Simulation summary

HfTiGeSi3 (C2)
functional: PET-OMat-S (machine-learned potential)
mean atomic volume: 15.7 Å^3/atom